## CaPd4Bi2 (P42/mnm), (100) surface, 8.0 Å film
HSE06 hybrid DFT results
remark: doubtful: it includes the strain energy of another functional's geometry
specific surface energy: 0.79 J m⁻²